When the second intermediate in the aqueous cleavage of the Si-N bond of Si(NHSiH3)2(OH)-NHSiH3 (a cluster model of silicon nitride) by HF with H3PO4 (3 further explicit waters, etchant at 1 mol/L, its parts already together, associative path; at this point: adduct) is calculated with ωB97M-V/SMD//B3LYP-D4, the Si(central)–N(leaving) Wiberg index is 0.53.
When the fourth transition state in the aqueous cleavage of the Si-N bond of Si(OPO(OH)2)(OH)2-NHSiH3 (a cluster model of nitride in phosphoric acid) by HF with H3PO4 (3 further explicit waters, etchant at 1 mol/L, its parts already together, associative path; at this point: Si-N breaks) is calculated with ωB97M-V/SMD//B3LYP-D4, the Si(central)–N(leaving) Wiberg index is 0.20, the q$_{IAO}$(central Si) is 1.95 e and the leaving-nitrogen IAO charge is -0.98 e.